Calculated properties

Within PBEsol on HSE06 geometries, the (Y(Hf)–Al(Hf)) defect complex in ferroelectric orthorhombic hafnia (charge -1, spin 1/2, about C1 symmetry, nucleus: Hf with 7 O at 2.06 to 2.22 Å, 3.58 Å from the atom with the most spin) (remark: this charge is never the stable one; the electron may be partly the host's own) is found to have a spin-up minus spin-down electron count in the atom's Voronoi cell of -0.001 electrons.
A complex of vanadium in an interstitial position and a substitutional Au dopant in diamond cubic silicon (charge -1, spin 3/2, about C3v symmetry, nucleus: V with 9 Si at 2.49 to 2.72 Å and 1 Au at 2.61 Å, part of the defect and with the most spin) was studied in DD-PBE0 on HSE06 geometries (remark: sensitive to the k-mesh), where its spin-up minus spin-down electron count in the atom's Voronoi cell equals 2.127 electrons.
Within PBEsol on HSE06 geometries, Nb on Zr's site next to a vacancy of O in monoclinic ZrO2 [P21/c] (charge 0, spin 1/2, on the O site with 4 Zr at a mean 2.21 Å, about C1 symmetry, nucleus: Zr with 6 O at 2.03 to 2.31 Å, 3.35 Å from the atom with the most spin) is found to have a spin-up minus spin-down electron count in the atom's Voronoi cell of 0.021 electrons.
The (H(i)–La(Hf)) defect complex in tetragonal hafnium orthosilicate [I4_1/amd, No. 141] (charge -1, spin 1/2, about C1 symmetry, nucleus: Si with 4 O at 1.62 to 1.64 Å, 1.87 Å from the atom with the most spin) was studied in r2SCAN on HSE06 geometries (remark: this charge is never the stable one), where its spin-up minus spin-down electron count in the atom's Voronoi cell equals -0.002 electrons.
Zn(Si) in zinc-blende Si0.5Ge0.5 [F-43m, No. 216] (an ordered alloy, charge -1, spin 1/2, about Cs symmetry, nucleus: Ge with 3 Si at 2.38 to 2.39 Å and 1 Zn at 2.50 Å, with the most spin) was studied in PBEsol on HSE06 geometries (remark: probably depends on the cell's size), where its spin-up minus spin-down electron count in the atom's Voronoi cell equals 0.130 electrons.
The (V(O)–Ga(Hf)) defect complex in ordered Hf0.5Zr0.5O2 [Pc, No. 7] (polar orthorhombic phase, Hf and Zr in alternate (001) planes, charge -2, spin 1/2, on the O site with 2 Hf and 1 Zr at a mean 2.11 Å, about C1 symmetry, nucleus: Zr with 7 O at 2.05 to 2.30 Å, with the most spin) was studied in DD-PBE0 on HSE06 geometries, where its spin-up minus spin-down electron count in the atom's Voronoi cell equals 0.263 electrons.
Within PBEsol on HSE06 geometries, B on C's site next to interstitial H in 3C-SiC [F-43m] (3C polytype, charge +1, spin 1/2, about C2v symmetry, nucleus: Si with 3 C at 1.87 to 1.88 Å and 1 B at 2.01 Å, 2.01 Å from the atom with the most spin, mean of 2 alike) (remark: probably depends on the cell's size) is found to have a spin-up minus spin-down electron count in the atom's Voronoi cell of 0.033 electrons.
Within DFT-HSE06, the (S(Ge)–Al(Ge)) defect complex in diamond-cubic germanium (at the measured lattice, charge 0, spin 1/2, about C3v symmetry, nucleus: Ge with 4 Ge at 2.45 to 2.46 Å, 2.45 Å from the atom with the most spin, mean of 6 alike) (remark: the cell is far too small for this state; sensitive to the k-mesh) is found to have a spin-up minus spin-down electron count in the atom's Voronoi cell of 0.015 electrons, a s-projected spin magnetization within the atom's PAW sphere of 0.001 electrons, an atomic p spin population ρ_p (PAW sphere) of 0.001 electrons and a N_d↑ − N_d↓ in the atom's PAW sphere of 0.002 electrons.
Within r2SCAN on HSE06 geometries, Hg(Sn) in rutile stannic oxide (charge +1, spin 1/2, about C2h symmetry, nucleus: Sn with 6 O at 2.03 to 2.07 Å, 2.04 Å from the atom with the most spin, mean of 2 alike) is found to have a spin-up minus spin-down electron count in the atom's Voronoi cell of -0.001 electrons.
Within PBEsol on HSE06 geometries, the (S(O)–As(Si)) defect complex in quartz (silicon dioxide) [P3_221, No. 154] (charge 0, spin 1/2, about C1 symmetry, nucleus: Si with 4 O at 1.61 to 1.62 Å, 3.96 Å from the atom with the most spin) is found to have a spin-up minus spin-down electron count in the atom's Voronoi cell of 0.003 electrons.
Within PBEsol on HSE06 geometries, the (V(Al)–Hf(Al)) defect complex in theta-aluminum oxide [C2/m, No. 12] (charge -1, spin 1/2, on the Al site with 4 O at a mean 1.77 Å and the Al site with 6 O at a mean 1.93 Å, about Cs symmetry, nucleus: Hf with 6 O at 1.98 to 2.17 Å, part of the defect, 6.58 Å from the atom with the most spin) is found to have a spin-up minus spin-down electron count in the atom's Voronoi cell of 0.000 electrons.
Within r2SCAN on HSE06 geometries, the (F(O)–Al(Ge)) defect complex in alpha-quartz germania [P3_121, No. 152] (charge -1, spin 1/2, about C1 symmetry, nucleus: F with 1 Al at 1.73 Å, part of the defect, 2.29 Å from the atom with the most spin) (remark: this charge is never the stable one) is found to have a spin-up minus spin-down electron count in the atom's Voronoi cell of 0.117 electrons.
The (Y(Al)–Ge(Al)) defect complex in wurtzite aluminum nitride (charge 0, spin 1/2, about C1 symmetry, nucleus: Y with 5 N at 2.16 to 2.93 Å, part of the defect, 2.92 Å from the atom with the most spin) was studied in DD-PBE0 on HSE06 geometries (remark: this charge is never the stable one), where its spin-up minus spin-down electron count in the atom's Voronoi cell equals 0.119 electrons.
Within r2SCAN on HSE06 geometries, the (H(i)–Si(Ga)) defect complex in zinc-blende gallium(III) phosphide [F-43m, No. 216] (charge +1, spin 1/2, about C3v symmetry, nucleus: Ga with 4 P at 2.34 to 2.37 Å, 6.49 Å from the atom with the most spin, mean of 3 alike) (remark: this charge is never the stable one) is found to have a spin-up minus spin-down electron count in the atom's Voronoi cell of 0.013 electrons.